Computed values

Formula & Space group & Method & Result \\
\hline
MnPd$_{3}$Zn$_{2}$ & Cmmm & r2SCAN & Mn 3d PDOS at E$_{F}$ (states/eV/Mn atom) 0.14; Pd 4d PDOS at E$_{F}$ (states/eV/Pd atom) 0.081; Zn 3d PDOS at E$_{F}$ (states/eV/Zn atom) 0.005 \\
RbPbMn$_{2}$I$_{8}$ & P$\bar{3}$ & r²SCAN+U+rVV10 & Pb 6s PDOS at E$_{F}$ (states/eV/Pb atom) 0.22; Pb 6p PDOS at E$_{F}$ (states/eV/Pb atom) 0.022; Mn 3d PDOS at E$_{F}$ (states/eV/Mn atom) 0.14; I 5p PDOS at E$_{F}$ (states/eV/I atom) 0.63 \\
La$_{3}$Pd$_{7}$Ga$_{2}$ & I4/mmm & r2SCAN & La 5d PDOS at E$_{F}$ (states/eV/La atom) 0.61; La 4f PDOS at E$_{F}$ (states/eV/La atom) 0.048; Pd 4d PDOS at E$_{F}$ (states/eV/Pd atom) 0.18; Ga 4s PDOS at E$_{F}$ (states/eV/Ga atom) 0.040; Ga 4p PDOS at E$_{F}$ (states/eV/Ga atom) 0.42 \\
TiMn & Pm$\bar{3}$m & r2SCAN & Ti 3d PDOS at E$_{F}$ (states/eV/Ti atom) 0.62; Mn 3d PDOS at E$_{F}$ (states/eV/Mn atom) 0.84 \\
Nb$_{6}$FeGa$_{2}$ & P$\bar{6}$2m & r2SCAN & Nb 4d PDOS at E$_{F}$ (states/eV/Nb atom) 0.66; Fe 3d PDOS at E$_{F}$ (states/eV/Fe atom) 0.69; Ga 4s PDOS at E$_{F}$ (states/eV/Ga atom) 0.011; Ga 4p PDOS at E$_{F}$ (states/eV/Ga atom) 0.16 \\
orthorhombic Cs6PtCl2 & Pnnm, #58 & r²SCAN+rVV10 & Pt 5d PDOS at E$_{F}$ (states/eV/Pt atom) 0.010; Cl 3p PDOS at E$_{F}$ (states/eV/Cl atom) 0.010 \\
K$_{4}$NaU$_{3}$O$_{12}$ & Im$\bar{3}$m & r2SCAN & U 6d PDOS at E$_{F}$ (states/eV/U atom) 0.012; U 5f PDOS at E$_{F}$ (states/eV/U atom) 0.53; O 2p PDOS at E$_{F}$ (states/eV/O atom) 0.65 \\
BaYMn$_{2}$O$_{5}$ & P4/nmm & r²SCAN+U & Ba 5d PDOS at E$_{F}$ (states/eV/Ba atom) 0.001; Y 4d PDOS at E$_{F}$ (states/eV/Y atom) 0.006; Mn 3d PDOS at E$_{F}$ (states/eV/Mn atom) 0.17; O 2p PDOS at E$_{F}$ (states/eV/O atom) 0.046 \\